Calculated properties

Compound, Case, Method, Remark, Stable charge state at the a-In3GaZn2O8 VBM [e], Most stable charge state when E_F lies at the CBM of a-In3GaZn2O8 [e]
O vacancy near the amorphous HfO2/amorphous In3GaZn2O8 interface, "site with 1 Ga, 1 Hf and 1 Zn neighbors in amorphous In3GaZn2O8, 0.5 Å away from interface 1", TASK, one site in one model; shallow levels aren't counted; a lower structure may be missing, 2, 0.00
V_O with 2 added H near the a-Al2O3/a-In3GaZn2O8 interface, 0.4 Å from interface 1 on the amorphous Al2O3 side, TASK, one site in one model; shallow levels aren't counted; the passivant doesn't stay bonded at the defect, 4, 2